DFT results

N12 gives TaSnTiS6 (space group P3m1, no. 156) (+1% axial strain along [11-20] at fixed cross-section) a calculated band gap of 0.00 eV.